r2SCAN gives CsAtO₃ [R3m] an average electron effective mass of 0.50 m0.

r2SCAN predicts that SmAsO4 [I41/a] has an average electron effective mass of 0.53 m0.

r²SCAN+rVV10 gives MnS₂ [P2₁/m] an average electron effective mass of 0.91 m0.

r2SCAN gives LiGdCu₂F₈ [I222] an average electron effective mass of 7.50 m0.

r2SCAN predicts that OsPS [P2₁/c] has an average electron effective mass of 1.10 m0.

r²SCAN+U gives Mn₃Ti₅O₁₆ [Cm] an average electron effective mass of 5.00 m0.

r²SCAN+rVV10 gives Rb₂KTlI₄ [P2/m] an average electron effective mass of 0.58 m0.

r²SCAN+rVV10 gives RbTlAl₂Cl₈ [R-3] an average electron effective mass of 0.73 m0.

r²SCAN+rVV10 predicts that PtVSe₄ [Cm] has an average electron effective mass of 0.92 m0.

r²SCAN+U gives K₂CeInBr₈ [P2/m] an average electron effective mass of 1.70 m0.

r²SCAN+rVV10 gives KInO [C2/m] an average electron effective mass of 0.46 m0.

r2SCAN gives delafossite AgAlO2 [R-3m] an average electron effective mass of 0.54 m0.